Simulation summary

Ru(acac)3(ads) → Ru(acac)2(ads) + acac(ads) on NH-precovered Ru(10-15) (5.9 NH/nm²) (1.69 nm² cell, acac: acetylacetonate) was studied in r²SCAN+rVV10//rev-vdW-DF2 (remark: the same calculation in rev-vdW-DF2 missed its lab check on clean surfaces' barriers; the layer rearranges into a higher form than its reference, and a lower one may exist; the search may have missed a lower arrangement of the layer; the clean surface was searched harder than the layer), where its transition-state energy relative to that on the clean surface, both referenced to the gas phase equals 3.00 eV.